Calculations on InSbS3 (space group Cm, monoclinic) with PBEsol+D3(BJ) yield a calculated band gap of 0.75 eV.